Task: estimate the r2SCAN+rVV10 result for 4-atom Rh cluster on α-cristobalite SiO2(101) with 4.9 Cl per 100 Å² (remark: this method missed its lab check; reactions weren't searched for, so a lower one may exist).
Answer: energy of the surface-bond-breaking configuration relative to the lowest-energy intact configuration -2.65 eV